Computed values

When an O atom (bonded to 1 In, 1 Ga and 2 Zn; to 1 Ga and 2 Zn without the defect; 1.94 Å from the defect) at an O vacancy (charge +2; the missing O was bonded to 2 In and 1 Zn; nearest metals Zn at 2.0 Å, In at 2.1 Å, In at 2.3 Å, Zn at 2.7 Å and Zn at 3.1 Å) in InGaZnO₄ in the amorphous phase is calculated with LAK on r2SCAN geometries (remark: such values missed their lab check; a learned potential made the glass), the ¹⁷O quadrupolar coupling constant C_Q is -2.20 MHz.